Within HSE, a Hf atom (bonded to 5 O at 1.98 to 2.34 Å and 1 H at 1.99 Å; bonded to the added H; 1.3 Å into the orthorhombic Hf0.5Zr0.5O2 from the interface) at an O vacancy with added 2 H (charge -2; 0.1 Å into the amorphous SiO2 from the interface) in a stack of orthorhombic Hf0.5Zr0.5O2(100) on amorphous SiO2 (remark: one small model of the interface; the alloy is an ordered stand-in) is found to have an intrinsic-atomic-orbital (IAO) charge of Hf (ground state) of 1.36 e.